[r2SCAN] Ni2ZnGa (space group #123): interband ε2 (0.5 eV) = 26, interband ε2 (0.75 eV) = 8.1, interband ε2 (1 eV) = 7.2, interband ε2 (1.25 eV) = 8.8, interband ε2 (1.5 eV) = 11, interband ε2 (2 eV) = 9.6
[r2SCAN] GeSi2P4 (space group #111): interband ε2 (0.5 eV) = 0.92, interband ε2 (0.75 eV) = 1.1, interband ε2 (1 eV) = 1.5, interband ε2 (1.25 eV) = 1.9, interband ε2 (1.5 eV) = 2.4, interband ε2 (2 eV) = 4.2
[r2SCAN+rVV10] YSb2 (space group #64): interband ε2 (3 eV) = 15, interband ε2 (5 eV) = 9.4
[r2SCAN] ScPdCuZn (space group #216): interband ε2 (0.5 eV) = 100, interband ε2 (0.75 eV) = 50, interband ε2 (1 eV) = 27, interband ε2 (1.25 eV) = 12, interband ε2 (1.5 eV) = 6.2, interband ε2 (2 eV) = 3.0
[r2SCAN] Sr2PdGe (space group Amm2): interband ε2 (3 eV) = 9.5, interband ε2 (5 eV) = 4.6
[r2SCAN] Ca2Ir3PtGe4 (space group #115): interband ε2 (3 eV) = 8.3, interband ε2 (5 eV) = 6.5
[r2SCAN] Ba3Ni7B2 (space group R-3m): interband ε2 (0.5 eV) = 69, interband ε2 (0.75 eV) = 36, interband ε2 (1 eV) = 25, interband ε2 (1.25 eV) = 21, interband ε2 (1.5 eV) = 23, interband ε2 (2 eV) = 20
[r2SCAN+rVV10] AuTeSe4 (space group C2/m): interband ε2 (3 eV) = 15, interband ε2 (5 eV) = 5.9
[r2SCAN] RhAuZn (space group #194): interband ε2 (3 eV) = 9.8, interband ε2 (5 eV) = 5.2
[r2SCAN] Sr2Pd3SnAs4 (space group P-4m2): interband ε2 (0.5 eV) = 69, interband ε2 (0.75 eV) = 46, interband ε2 (1 eV) = 25, interband ε2 (1.25 eV) = 18, interband ε2 (1.5 eV) = 14, interband ε2 (2 eV) = 12
[r2SCAN] IrGa3 (space group #44): interband ε2 (0.5 eV) = 15, interband ε2 (0.75 eV) = 16, interband ε2 (1 eV) = 20, interband ε2 (1.25 eV) = 23, interband ε2 (1.5 eV) = 26, interband ε2 (2 eV) = 23
[r2SCAN] SrIr6In6 (space group Immm): interband ε2 (3 eV) = 8.7, interband ε2 (5 eV) = 8.2
[r2SCAN] SrMg2Ge (space group #129): interband ε2 (0.5 eV) = 11, interband ε2 (0.75 eV) = 15, interband ε2 (1 eV) = 12, interband ε2 (1.25 eV) = 17, interband ε2 (1.5 eV) = 14, interband ε2 (2 eV) = 23
[r2SCAN] Mg7In6 (space group R-3m): interband ε2 (0.5 eV) = 237, interband ε2 (0.75 eV) = 100, interband ε2 (1 eV) = 55, interband ε2 (1.25 eV) = 37, interband ε2 (1.5 eV) = 23, interband ε2 (2 eV) = 12
[r2SCAN] SrPt5Ge2 (space group #71): interband ε2 (0.5 eV) = 46, interband ε2 (0.75 eV) = 47, interband ε2 (1 eV) = 37, interband ε2 (1.25 eV) = 30, interband ε2 (1.5 eV) = 25, interband ε2 (2 eV) = 21
[r2SCAN] SrZn2Si2 (space group #11): interband ε2 (0.5 eV) = 43, interband ε2 (0.75 eV) = 34, interband ε2 (1 eV) = 22, interband ε2 (1.25 eV) = 13, interband ε2 (1.5 eV) = 14, interband ε2 (2 eV) = 19